Mo3 S4 Se4 W1 (P3m1), biaxially strained by -1.2% in the (0001) plane; GFN1-xTB (tight binding) (remark: doubtful: it relaxed to a cell whose proportions differ from the given one's by over 8%); volume: 18.2 Å³/atom